hydroxyl-covered monoclinic HfO2(-111) with OH densities of 2.3 nm⁻² (terminal) and 2.3 nm⁻² (bridging), adsorbed product of the step O-SiH2(NEt2)* + H2O → O-SiH2(OH)* + HNEt2 (earlier: SiH2(NEt2)2 binds at O-H and loses NEt2 as HNEt2), coverage 0.76 per nm²
functional: r²SCAN on r²SCAN+rVV10 geometries
remark: the product may have lower forms
ΔE_vac relative to the adsorbate-free surface: -0.02 eV

Si at the Σ13 (510)[001] symmetric tilt grain boundary in fcc Al, 0.82 solute atoms per nm²
functional: r2SCAN meta-GGA
remark: this method missed its lab check
min. E_seg, E(most stable segregation site) − E(most stable site in bulk Al): -0.44 eV

product complex for the gas-phase ligand-exchange reaction ReF6 + Zn(C2H5)2 → Re(C2H5)F5 + Zn(C2H5)F, doublet
functional: ωB97X-D3(BJ)
summed atomic spin populations Σρ_spin of the reactant 1 fragment: 1.01

Hf at the symmetric Σ17 [001] tilt grain boundary with (530) boundary plane in bcc Mo, substituting for Mo 3.0 Å from the boundary plane, one solute atom per 0.87 nm²
functional: r2SCAN meta-GGA
remark: this method missed its lab check
solute segregation energy, referenced to a substitutional site in bulk Mo (negative values favour segregation): -0.18 eV

zinc telluride, point defect Cl_Te, charge +1, C3v symmetry, atom: the defect's Cl, with 3 Zn as neighbours
functional: PBEsol at r²SCAN's lattice
ωE (stiffest axis, all other atoms clamped, 64-site cell, 1 k-point): 130 1/cm

silicon, Se_Si-S_Si associate, net spin 1 μB at charge +1 and 0 μB at charge 0
functional: HSE06 + one-dimensional multiphonon theory
remark: depends on the cell's size; from an extrapolated curve; other routes probably dominate; such values missed their lab check badly, and real capture can be far faster
electron trapping cross-section at 300 K, direct multiphonon mechanism, trap charge +1 before capture: 2.1e-15 cm²
electron trapping cross-section at 150 K, direct multiphonon mechanism, trap charge +1 before capture: 1.4e-15 cm²
electron trapping cross-section at 450 K, direct multiphonon mechanism, trap charge +1 before capture: 3.2e-15 cm²
Cn (300 K, direct multiphonon capture, defect charge q = +1 before capture): 4.4e-08 cm³/s
thermal activation energy of σn near 300 K, electron capture at q = +1: 0.02 eV

zinc-blende ZnS, V_S-Al_Zn associate, in its lowest form at each charge
functional: HSE06 hybrid DFT
remark: the pair may not be bound; not checked against measurements
change in defect formation energy at -1.5% volumetric strain under hydrostatic deformation, charge state +3, Fermi level at the VBM: 208 meV
change in defect formation energy at +1.5% volumetric strain under hydrostatic deformation, charge state +3, Fermi level at the VBM: -207 meV
formation energy relative to the unstrained crystal at -2% biaxial strain in the (001) plane, most stable orientation, defect charge +3, Fermi energy at the valence band edge: 367 meV
formation energy relative to the unstrained crystal at +2% biaxial strain in the (001) plane, most stable orientation, defect charge +3, Fermi energy at the valence band edge: 28 meV
E_form(ε = -1%) − E_form(ε = 0), uniaxial σ ∥ [110], q = +3, EF = EV, lowest-energy orientation: 174 meV
E_form(ε = +1%) − E_form(ε = 0), uniaxial σ ∥ [110], q = +3, EF = EV, lowest-energy orientation: 9 meV

amorphous gallium zinc oxide with an atomic Ga:Zn ratio of 2:1, O atom (neighbours Ga at 1.86 Å (which has 4 O), Ga at 1.89 Å (4 O), Ga at 1.90 Å (4 O)), defect-free, quenched sample 8, 1 eV broadening, energy scale calibrated to ZnO's measured peak
functional: r²SCAN with a full core hole
remark: not checked against measurements; a learned potential made the glass
maximum cross-section σ_max of the 1st of 3 O K-edge absorption peaks: 1.06 Mb
O K-edge absorption cross section at the 2nd of 3 peaks: 1.34 Mb
O K-edge XANES intensity at the top of peak 3 of 3 (as a cross section): 0.41 Mb